initially bare Cu(110), after adsorbing 5.6 H per nm², removal of one surface atom as Cu(g), 0.72 nm² cell by r2SCAN+rVV10 (remark: not checked against measurements; an upper bound) -> removal energy (at the easiest site found, with any ligands taken from the surface) 4.49 eV